DFT results

We ran r2SCAN+rVV10 on K2Ce2Se5 in Cmce and found that its volume is 28.1 Å³ per atom.